Calculated properties

alpha-cristobalite SiO$_2$ (101) surface carrying 4.9 × 10¹⁴ single silanols/cm², band of the Mo-O stretch of O bonded to Mo and Si (mixed with the Si-O stretch of O bonded to Mo and Si; one mode per cell) at the reacting site after the step O-MoCl4* + SiH4 → O-MoHCl3* + SiH3Cl (earlier: MoCl5 binds at O-H and loses Cl as HCl), in-plane cell area of 1.6 nm² by r²SCAN+rVV10 (remark: the product may have lower forms) → average interatomic distance in the bonds that stretch 1.787 Å